compound & symmetry & method & result \\
\hline
monoclinic CoP$_{4}$O$_{11}$ & P2$_{1}$/c & r2SCAN+U & EFG V$_{zz}$ (Co) 9.36 ×10²¹ V/m²; asymmetry parameter of the electric field gradient at Co 0.28; Co quadrupolar coupling constant C$_{Q}$ (absolute value) 95.1 MHz; maximum cobalt nuclear quadrupole resonance (NQR) frequency 20.2 MHz \\
monoclinic Ir-Zn-Ga compound IrZn$_{8}$Ga$_{2}$ & C2/m & r²SCAN & volume per atom 15.3 Å³ per atom \\
triclinic OsRb$_{2}$BrCl$_{6}$ & P$\bar{1}$ & r2SCAN+rVV10 & closest Os–Cl contact distance 2.28 Å; closest Rb–Cl contact distance 3.37 Å; closest Br–Cl contact distance 3.49 Å \\
monoclinic CoK$_{2}$Cl$_{2}$F$_{4}$ & C2/m & r2SCAN+U shifted to the HSE06 gap & RI at 589 nm (along b) 1.74; n(589 nm) at 8° from c 1.75; refractive index (589 nm, nearly ⊥ bc plane) 2.35 \\
triclinic calcium vanadium oxide CaV$_{2}$O$_{4}$ & P1 & r2SCAN+U shifted to the HSE06 gap & calculated energy difference ΔE (absorption onset minus band gap) 0.44 eV; direct-transition absorption onset at α = 10 × 10⁴ cm⁻¹ 3.22 eV; α$_{dir}$(589 nm) 0.00 per μm; ideal PCE at 0.5 μm absorber thickness (direct transitions only) 9.5 % \\
orthorhombic barium lanthanum telluride Ba$_{3}$LaTe$_{4}$ & Cmmm & r2SCAN+rVV10 & volume per atom 40.1 Å³ per atom \\
triclinic InAu$_{2}$AsSe$_{4}$ & P1 & r²SCAN & electronic band gap at the r2SCAN level without SOC 0.98 eV \\
hexagonal calcium gold silicide Ca$_{2}$Au$_{6}$Si$_{3}$ & P$\bar{6}$2m & r²SCAN & ε″ (interband, 0.5 eV) 47; ε″ (interband, 0.75 eV) 41; ε″ (interband, 1 eV) 39; ε″ (interband, 1.25 eV) 28; ε″ (interband, 1.5 eV) 20; ε″ (interband, 2 eV) 19 \\
orthorhombic Zr-Cu-Zn compound ZrCu$_{6}$Zn$_{6}$ & Immm & r²SCAN & C$_{44}$ 33.6 GPa; C$_{55}$ 47.7 GPa; C$_{66}$ 35.3 GPa \\
tetragonal Mg-Hf-Au compound Mg$_{4}$HfAu$_{5}$ & P4/mmm & r²SCAN & number of electrons in occupied 5d states per Hf atom 3.2; occupied Hf 5d band center relative to the Fermi level -2.72 eV; number of electrons in occupied 5d states per Au atom 9.8; occupied Au 5d band center relative to the Fermi level -5.15 eV \\
YNiAg & Cmcm & r²SCAN & nearest-neighbour Ni–Ni distance 2.32 Å; closest Ni–Ag contact distance 2.75 Å; closest Y–Ni contact distance 2.82 Å \\
tetragonal Ni-In compound Ni$_{4}$In & I4/m & r²SCAN & number of electrons in occupied 3d states per Ni atom 8.9; occupied Ni 3d band center relative to the Fermi level -1.86 eV; number of electrons in occupied 5s states per In atom 1.3; occupied In 5s band center relative to the Fermi level -6.94 eV; number of electrons in occupied 5p states per In atom 2.6; occupied In 5p band center relative to the Fermi level -3.93 eV \\
ScIrSi3 & I4mm & r²SCAN & closest Ir–Si contact distance 2.28 Å; closest Sc–Si contact distance 2.96 Å \\
tetragonal Ti-V-Fe-Ru compound TiVFeRu & P4mm & r²SCAN & total magnetic moment per atom 0.20 μB per atom \\
ZnCoFe4O8 & F-43m & r2SCAN+U & CBM effective mass 1.50 m_0 \\
orthorhombic FeLa$_{3}$SrLiO$_{8}$ & Amm2 & r2SCAN+U & closest Fe–O contact distance 1.82 Å; closest Li–O contact distance 1.95 Å; closest La–O contact distance 2.32 Å; closest Sr–O contact distance 2.48 Å \\